Calculated properties

We ran r2SCAN on 2H-LiNbS₂ (space group #194) and found that its optical dielectric constant is 11.59.
We ran r2SCAN on Pr₆O₈Se (space group #162) and found that its optical dielectric constant is 4.69, its wavenumber of the lowest optical phonon at the Γ point is -56 cm-1 and its highest zone-centre vibrational frequency including the LO shift is 556 cm-1.
We ran r2SCAN on sodium aluminum sulfate (space group #81) and found that its optical dielectric constant is 2.13, its lowest optical phonon frequency is 53 cm-1, its highest zone-centre vibrational frequency including the LO shift is 1330 cm-1 and its reciprocal effective permittivity for polarons (1/ε∞ − 1/ε0) is 0.258.
We ran r2SCAN on BeHfF₆ (space group #1) and found that its optical dielectric constant is 2.27, its lowest optical phonon frequency is 102 cm-1, its highest zone-centre vibrational frequency including the LO shift is 931 cm-1, its combined spectral width of the hyperbolic regions is 513 cm-1 and its wavenumber of the lowest infrared-active vibration is 164 cm-1.
When BaIn₂Te₄ (space group #66) is calculated with r2SCAN, the optical dielectric constant is 7.47.
When Ca₃Zn₃Te₂O₁₂ garnet is calculated with r2SCAN, the optical dielectric constant is 3.63, the wavenumber of the lowest optical phonon at the Γ point is 83 cm-1 and the highest zone-centre vibrational frequency including the LO shift is 756 cm-1.
When Cs₃LaI₄Br₂ (space group #81) is calculated with r2SCAN, the optical dielectric constant is 3.13, the wavenumber of the lowest optical phonon at the Γ point is 18 cm-1 and the highest zone-centre vibrational frequency including the LO shift is 166 cm-1.
We ran r2SCAN on BAsO3 (space group Cc) and found that its optical dielectric constant is 3.14, its wavenumber of the lowest optical phonon at the Γ point is 77 cm-1 and its highest zone-centre vibrational frequency including the LO shift is 1411 cm-1.